Calculated properties

* alpha-cristobalite SiO2 (101) surface carrying 4.9 × 10¹⁴ single silanols/cm², band of the Si-O stretch of O bonded to Hf and Si (mixed with the Hf-O stretch of O bonded to Hf and Si; bend of OH bonded to Si; one mode per cell) at the reacting site after the step Si-O-H* + HfCl4 → Si-O-HfCl3* + HCl (earlier: SiCl4 binds at O-H and loses Cl as HCl, then H2O replaces the grafted group's Cl with OH, releasing HCl (three times)), supercell cross-section 1.6 nm²: r2SCAN+rVV10 (remark: such values missed their lab check in r2SCAN+rVV10; the product may have lower forms) harmonic wavenumber 1028 cm-1, harmonic wavenumber with D in place of H 1027 cm-1
* hydroxyl-terminated monoclinic HfO2(-111) with 2.3 terminal and 2.3 bridged OH per nm², band of the antisymmetric S-O stretch of O bonded to Hf and S (one mode per cell) at the reacting site after the step OH* + MeSO3H → O3SMe* + H2O, supercell cross-section 1.3 nm²: rev-vdW-DF2 (remark: such values missed their lab check in r2SCAN+rVV10; the product may have lower forms) harmonic wavenumber 1062 cm-1
* β-Si3N4(0001) with NH2 and NH coverages of 6.0 and 6.0 nm⁻², band of the symmetric C-H stretch of CH2 bonded to C and N (mixed with the C-H stretch of CH3 bonded to N; one mode per cell) at the reacting site after the step N-Hf(NH2)(NEtMe)2* + NH3 → N-Hf(NH2)2(NEtMe)* + HNEtMe (earlier: Hf(NEtMe)4 binds at N-H and loses NEtMe as HNEtMe, then NH3 replaces the grafted group's NEtMe with NH2, releasing HNEtMe), supercell cross-section 1.5 nm²: rev-vdW-DF2 (remark: such values missed their lab check in r2SCAN+rVV10; the product may have lower forms) harmonic wavenumber 2809 cm-1